{"formula": "ZnGaSnSb3", "sg": "Imm2", "xc": "DFT (LDA)", "E_form [eV per atom]": 0.03}
{"formula": "hexagonal WO3", "sg": "P6/mmm", "case": "biaxially strained by +2% in the (11-20) plane", "xc": "DFT-HSE06", "calculated direct gap E_g,dir [eV]": 2.382, "E(ε) − E(0) [meV/atom]": 18.65, "average in-plane stress (tensile positive) [GPa]": 10.06, "measured": "unstrained WO3 (P21/c): smallest direct gap = 3.5 eV (direct optical gap, photoelectrochemical)"}
{"formula": "La3IrNi2Pb3", "sg": "P-62m", "xc": "DFT-PBEsol", "V/N [Å³/atom]": 22.8}
{"formula": "UNi4Zn", "sg": "F-43m", "case": "(001) biaxial strain, ε_∥ = +2.4%, ε_⊥ = 0", "xc": "DFT-HSE06", "calculated band gap E_g [eV]": 0.00}